Computed values

| compound | case | method | remark | transition level (−2/0) below E_c [eV] |
|---|---|---|---|---|
| O interstitial in amorphous InGaZnO4 | site whose relaxed q = 0 state is a peroxy group, bonds in Å: first O to Ga 1.91 and In 2.63, second O to In 2.17 and 2.24 | DFT-HSE06 | a learned potential made the glass; not checked against measurements, and a related check on crystals missed; the RPA puts such levels lower in energy; one site in one model; includes a lasting rearrangement of the glass | 1.04 |